Computed values

When orthorhombic lanthanum uranium tungsten boride LaUW2B8 in Amm2 is calculated with DFT-r2SCAN (remark: doubtful), the ΔH_mix relative to UWB4 (Cmmm) and LaWB4 (Cmmm) is 22.76 meV atom⁻¹.